{"formula": "gas-phase abstraction from TiI₄ by SiCl₃ to form TiI₃ and SiCl₃I", "xc": "PBE0-D3(BJ)//ωB97X-D3(BJ)", "remark": "the same calculation in ωB97M-V missed its lab check on transition metals' reaction enthalpies", "reaction enthalpy at 298 K [kJ/mol]": -71.2}
{"formula": "elementary step CHC(ads) → CH(ads) + C(ads) on tetragonal MoSi₂(112) with Si termination", "xc": "r²SCAN+rVV10//rev-vdW-DF2", "remark": "not checked against measurements; the surface itself rearranges", "reaction energy (each species adsorbed separately) [eV]": 0.64}
{"formula": "supported Pd_2 cluster on bare β-phase Mo₂N(001)", "xc": "DFT-PBEsol", "remark": "the same calculation in r2SCAN+rVV10 missed its lab check; reactions weren't searched for, so a lower one may exist", "energy of a form that breaks surface bonds, relative to the lowest intact form [eV]": -0.34}
{"formula": "InGaZnO₄ (amorphous)", "case": "In atom (with a share of the trapped electrons; neighbours O at 2.06, 2.31, 2.31 and 2.38 Å; nearest metal Zn at 2.86 Å; 1.63 Å from the defect) at an O vacancy (charge 0; the missing O was bonded to 3 In and 1 Zn; nearest metals Zn at 1.6 Å, In at 1.6 Å, In at 2.3 Å, In at 2.5 Å and Ga at 3.6 Å)", "xc": "r²SCAN ΔSCF", "remark": "not checked against measurements; a learned potential made the glass", "core-level In 3d binding-energy shift (relative to its element's mean in the defect-free film) [eV]": 0.09}
{"formula": "hydroxylated monoclinic HfO₂(1̄11) surface bearing 2.3 terminal OH/nm² and 2.3 bridging OH/nm², after 0.8 OH/nm² were substituted by Br", "case": "reaction OH(surface) + 1/2 Br2(g) → Br(surface) + 1/2 O2(g) + 1/2 H2(g), 1.31 nm² cell", "xc": "HSE06//r²SCAN+rVV10", "remark": "not checked against measurements", "mean reaction energy (from zero up to this coverage) [eV]": 1.56}
{"formula": "amorphous Al₂O₃ surface with OH at an areal density of 7.2 nm⁻²", "case": "I atom (no bond to the surface; accepting 3 H bonds from O) of reacted SiI4 (split into I3Si (on O) and I (with no bond to the surface)), coverage 0.90 per nm²", "xc": "PBEsol ΔSCF on r²SCAN+rVV10 geometries", "remark": "its lab check passed, but had no case like this; one small patch, and a learned potential made the glass; the surface is metastable, as it has a lower form; other products may be lower", "core-level I 3d5/2 binding energy (from the vacuum level of the adsorbate-free surface, calibrated to one measured line) [eV]": 623.70}
{"formula": "MgF₂ (110)", "case": "reaction Mg* + 2 F* + HCl(g) → Mg vacancy + MgFCl(g) + HF(g) at a top Mg atom (originally bonded to 5 F), 1.58 nm² cell", "xc": "ωB97M-V//r²SCAN+rVV10", "remark": "r2SCAN+rVV10 missed its lab check on which materials etch", "overall reaction energy per atom removed [eV]": 5.74}
{"formula": "the reaction RuO(tmm)* → Ru(tmm)* + O* on Ru(10-11)", "case": "tmm: trimethylenemethane", "xc": "RPBE//rev-vdW-DF2", "activation barrier from the adsorbed reactant [eV]": 0.53}
{"formula": "a shorted capacitor of wurtzite AlN (0001) between Ir(001) electrodes", "case": "8 cation planes thick, fcc Ir strained to fit the film, abrupt single-domain model, planes counted from the interface that the polarization points away from", "xc": "r²SCAN+rVV10", "remark": "not checked against measurements", "density of states at the Fermi level in cation plane 7 [per eV per cation]": 0.0045, "density of states at the Fermi level in cation plane 8 [per eV per cation]": 0.012}
{"formula": "a free-standing (110) film of 6 cation layers cut from tetragonal (P42/nmc) Hf0.5Zr0.5O2", "case": "indexed on a 3.6 × 3.6 × 5.2 Å cell, Hf and Zr in alternate planes, at +1.5% biaxial strain, bare, held to its symmetry", "xc": "one-shot HSE06 on r²SCAN+rVV10 orbitals and geometries", "remark": "this method missed its lab check; keeps its phase only while its symmetry is held; the k-mesh can miss a band edge", "ionisation energy (from the bulk band edge, mean of both faces) [eV]": 8.72}
{"formula": "amorphous indium gallium zinc oxide with an atomic ratio of In:Ga:Zn = 10:1:1", "case": "Zn atom (bonded to 5 O; 3.06 Å from the defect) at interstitial H (charge -1; as H on metal; nearest metals In at 2.0 Å, In at 2.0 Å, In at 2.5 Å, In at 3.0 Å and Zn at 3.1 Å)", "xc": "DFT (r2SCAN)", "remark": "not checked against measurements; a learned potential made the glass; usually not the lowest form at this charge; without the cell's charged background, about 0.2 eV higher per unit of positive charge; with the core hole its sign may differ", "initial-state Zn 1s binding-energy shift (relative to its element's mean in the defect-free film) [eV]": -0.20, "initial-state Zn 1s binding-energy shift (relative to the same atom without the defect) [eV]": 0.01}
{"formula": "SiMe(OMe)3 adsorbed on α-cristobalite SiO2(101) with 4.9 single silanols per nm²", "case": "coverage 0.61 per nm², intact", "xc": "ωB97M-V//r²SCAN+rVV10", "remark": "the same calculation in r2SCAN+rVV10 missed its lab check", "adsorption energy (negative if bound) [eV]": -1.10}